{"formula": "Si dangling bond (back-bonded to two Ge and one Si) near the HfO₂/SiO₂/Si₀.₇₅Ge₀.₂₅(001) interface with Si₀.₇₅Ge₀.₂₅ strained to Si", "case": "0.6 Å into the Si0.75Ge0.25 from interface 4, the lower (001) face of Si0.75Ge0.25 against SiO2, total charge 0, reaction: Si-H + NH3 → Si-NH2 + H2", "xc": "r²SCAN", "remark": "one path at one site in one model; the bonds that change differ from those named; an end point may not be fully relaxed; more than one step, with one saddle converged; not checked against measurements", "activation barrier in the forward direction [eV]": 1.08}
{"formula": "ordinary C–C bond in the vicinity of the interface of SiO₂ with the polar surfaces of 4H-SiC (model 4)", "case": "1.1 Å into the 4H-SiC from interface 1, the Si face, (0001), of 4H-SiC against SiO2, total charge 0, reaction: C-C + H2O → C-OH + H-C", "xc": "HSE", "remark": "one path at one site in one model; not checked against measurements", "activation barrier in the forward direction [eV]": 3.50, "activation energy of the reverse reaction [eV]": 1.92, "ΔE_rxn [eV]": 1.57}
{"formula": "near-interface regular Ga–O bond, a-Al₂O₃ on a-In₃GaZn₂O₈", "case": "0.4 Å into the amorphous Al2O3 from interface 1, total charge 0, reaction: Ga-O + NH3 → Ga-NH2 + H-O", "xc": "HSE", "remark": "one path at one site in one model; a doubtful saddle; no saddle lies above both ends; not checked against measurements", "activation barrier in the forward direction [eV]": 1.56}
{"formula": "V_O defect in the interface region of a-SiO₂ on a-InGaZnO₄", "case": "3.1 Å into the amorphous InGaZnO4 from interface 2, total charge +1, reaction: H in the O vacancy → the vacancy + H on a nearby anion", "xc": "HISS", "remark": "one path at one site in one model; not checked against measurements", "activation barrier in the forward direction [eV]": 1.20}
{"formula": "regular O atom near the interface of amorphous Al2O3 on β-Ga2O3(-201)", "case": "5.4 Å into the amorphous Al2O3 from interface 2, total charge +1, reaction: O-H → H on another O, sought towards the channel's middle", "xc": "HISS", "remark": "one path at one site in one model; the reactants have a lower arrangement; not checked against measurements", "activation barrier in the forward direction [eV]": 0.70}
{"formula": "a regular Al-O bond near the interface of amorphous Al2O3 on amorphous InGaZnO4", "case": "0.3 Å into the amorphous InGaZnO4 from interface 1, total charge 0, reaction: among the atoms of Al-O + HF, a step that breaks In-O, In-O, In-O, In-O, In-O, O-Al and O-H and forms In-F, In-O, In-O, In-O, In-O, O-Al and O-H", "xc": "HISS", "remark": "one path at one site in one model; a more direct path may be much lower; may include a change elsewhere in the stack; not checked against measurements", "activation barrier in the forward direction [eV]": 1.97, "activation energy of the reverse reaction [eV]": 1.80}
{"formula": "oxygen vacancy near the interface of silicon (001) with SiO₂", "case": "5.9 Å into the amorphous SiO2 from interface 1, total charge 0, reaction: Si-Si + HF → Si-F + H-Si", "xc": "r2SCAN+rVV10", "remark": "one path at one site in one model; not checked against measurements", "activation barrier in the forward direction [eV]": 0.65, "activation energy of the reverse reaction [eV]": 2.59, "ΔE_rxn [eV]": -1.93}
{"formula": "an N dangling bond (backed by two Si) near the interface of Si3N4 on the polar faces of GaN", "case": "2.7 Å into the amorphous Si3N4 from interface 1, the Ga face, (0001), of GaN against Si3N4, total charge 0, reaction: N-H + H′2 → N-H′ + HH′", "xc": "r2SCAN+rVV10", "remark": "one path at one site in one model; the bonds that change differ from those named; more than one step, with one saddle converged; not checked against measurements", "activation barrier in the forward direction [eV]": 0.20, "activation energy of the reverse reaction [eV]": 1.29}
{"formula": "O vacancy near the interface of Al₂O₃ on cation-terminated In₀.₅Ga₀.₅As(001)", "case": "0.1 Å into the In0.5Ga0.5As from interface 1, the upper cation-terminated (001) face of In0.5Ga0.5As against Al2O3, total charge +2, reaction: H in the O vacancy + H on a nearby anion → the vacancy + H2", "xc": "r²SCAN", "remark": "one path at one site in one model; not checked against measurements", "activation barrier in the forward direction [eV]": 1.36}
{"formula": "an O vacancy near the interface of SiO2 on Si0.75Ge0.25(001) strained to Si", "case": "0.1 Å into the amorphous SiO2 from interface 1, total charge 0, reaction: Si-Si + HF → Si-F + H-Si", "xc": "r²SCAN", "remark": "one path at one site in one model; not checked against measurements", "activation barrier in the forward direction [eV]": 1.60, "activation energy of the reverse reaction [eV]": 2.90, "ΔE_rxn [eV]": -1.30}
{"formula": "an O vacancy near the interface of Si4O5N2 on Si(001)", "case": "4.7 Å into the amorphous Si4O5N2 from interface 1, total charge 0, reaction: among the atoms of Si-Si + a free H atom, a step that forms Si-H", "xc": "LC-ωPBE", "remark": "one path at one site in one model; a more direct path may be much lower; the start was held apart, and is no minimum; a doubtful saddle; no saddle lies above both ends; not checked against measurements", "activation barrier in the forward direction [eV]": 0.00}
{"formula": "three-coordinated Ge defect (2 × Ge, 1 × O neighbors) near the interface of Ge(001) with GeO₂", "case": "0.9 Å into the Ge from interface 1, total charge 0, reaction: Ge-H → bare Ge + H on a nearby anion", "xc": "r²SCAN", "remark": "one path at one site in one model; not checked against measurements", "activation barrier in the forward direction [eV]": 0.80, "activation energy of the reverse reaction [eV]": 0.05, "ΔE_rxn [eV]": 0.75}
{"formula": "O vacancy near the interface of a HfO₂ and SiO₂ bilayer on Si(110), HfO₂ outermost", "case": "1.2 Å into the amorphous SiO2 from interface 1, the upper (110) face of Si against SiO2, total charge 0, reaction: Si-Si + H2 → Si-H + H-Si", "xc": "HSE", "remark": "one path at one site in one model; not checked against measurements", "activation barrier in the forward direction [eV]": 1.33, "activation energy of the reverse reaction [eV]": 2.63, "ΔE_rxn [eV]": -1.30}
{"formula": "Si2=N• dangling bond near the Si₃N₄/Si(001) interface", "case": "1.6 Å into the amorphous Si3N4 from interface 1, total charge +1, reaction: among the atoms of N-H + H on an anion, a step that breaks Si-Si, N-H and N-H and forms Si-N, Si-H and N-H", "xc": "HISS", "remark": "one path at one site in one model; a more direct path may be much lower; more than one step, with one saddle converged; a lower spin state wasn't relaxed; not checked against measurements", "activation barrier in the forward direction [eV]": 4.20, "activation energy of the reverse reaction [eV]": 4.80}
{"formula": "arsenic dangling bond backed by two gallium atoms in the vicinity of the interface of Al₂O₃ with arsenic-terminated GaAs(001)", "case": "0.7 Å into the GaAs from interface 1, the upper As-terminated (001) face of GaAs against Al2O3, total charge 0, reaction: As• + H2 → As-H + H", "xc": "HSE", "remark": "one path at one site in one model; a route with other bond changes is lower; the released atom ends up bonded, not free; not checked against measurements", "activation barrier in the forward direction [eV]": 0.53}
{"formula": "N dangling bond (backed by three Ga) near the interface of Si₃N₄ on the polar faces of Al₀.₂₅Ga₀.₇₅N", "case": "0.9 Å into the Al0.25Ga0.75N from interface 2, the N face, (000-1), of Al0.25Ga0.75N against Si3N4, total charge 0, reaction: N-H + H′2 → N-H′ + HH′", "xc": "r2SCAN+rVV10", "remark": "one path at one site in one model; an end point may not be fully relaxed; more than one step, with one saddle converged; not checked against measurements", "activation barrier in the forward direction [eV]": 0.86}